| Crystal | System | Method | Remark | Result |
|---|---|---|---|---|
| isolated system of one neutral silver atom and one neutral barium atom | lowest electronic state found, relative to the separated-atom limit | scalar-relativistic CCSD(T) | not checked against measurements; less sure, as one determinant describes the pair poorly | interaction energy (1.6 Å apart) 22.21 eV |
| isolated system of one neutral hydrogen atom and one neutral germanium atom | lowest electronic state found, relative to the separated-atom limit | scalar-relativistic LDA | not checked against measurements | interaction energy (0.05 Å apart) 6269.0 eV; interaction energy (0.07 Å apart) 3936.7 eV; interaction energy (0.1 Å apart) 2314.4 eV; interaction energy (0.125 Å apart) 1620.9 eV; interaction energy (0.15 Å apart) 1186.9 eV; interaction energy (0.2 Å apart) 685.4 eV |
| isolated system of one neutral technetium atom and one neutral lead atom | lowest electronic state found, relative to the separated-atom limit | scalar-relativistic CCSD(T) | not checked against measurements; lacks spin-orbit coupling, which matters here | interaction energy (1.1 Å apart) 192.7 eV; interaction energy (1.2 Å apart) 127.5 eV; interaction energy (1.3 Å apart) 84.91 eV; interaction energy (1.6 Å apart) 24.95 eV; interaction energy (1.8 Å apart) 9.578 eV; interaction energy (2.2 Å apart) -0.526 eV |
| isolated system of one neutral gallium atom and one neutral lead atom | lowest electronic state found, relative to the separated-atom limit | scalar-relativistic LDA | not checked against measurements | interaction energy (0.8 Å apart) 549.7 eV; interaction energy (0.9 Å apart) 338.8 eV; interaction energy (1 Å apart) 210.5 eV |